With r2SCAN, we obtain for a wolframite-type ZnWO<sub>4</sub>(010) slab (slab thickness = 11.4 Å) a mean distance to the nearest neighbour of 1.865 Å, a distance between the film's outermost nuclei of 10.07 Å and a shortest distance between two atoms of 1.791 Å.
With PBE+D3(BJ), we obtain for a nanosheet of ordered InSe<sub>0.5</sub>S<sub>0.5</sub> [P3m1] (1L) (remark: doubtful) an electron affinity of 4.54 eV.
Calculations on Ga<sub>2</sub>S<sub>2</sub>Se [Cc] with PBEsol yield a mean distance from S to its 3 nearest neighbours of 2.345 Å.
With r2SCAN+D3(BJ), we obtain for a neutral Mo antisite on the W site in NbW<sub>2</sub>MoSe<sub>8</sub> [P-6m2] (36-atom supercell) a density of states within about 0.4 eV of the Fermi level of 0.226 states/eV per atom.
Calculations on a Te dopant on a Cl site in ordered Cs<sub>0.5</sub>Rb<sub>0.5</sub>Cl [P4/mmm] (1 out of 16) with PBEsol yield a substitution energy of 3.69 eV.
With PBEsol, we obtain for HfTa<sub>2</sub>C<sub>3</sub> [Cmcm] a formation energy of -0.79 eV per atom.
Calculations on the (11-20) surface of TaW2MoN4 [P3m1] (7.2 Å film) with PBE yield a mean distance to the nearest neighbour of 2.108 Å, a distance between the film's outermost nuclei of 5.596 Å and a shortest distance between two atoms of 2.035 Å.
Calculations on ordered TiSi<sub>0.5</sub>Ge<sub>0.5</sub> [C2/m] with PET-OMAD-S (machine-learned potential) yield a formation energy of -0.58 eV per atom.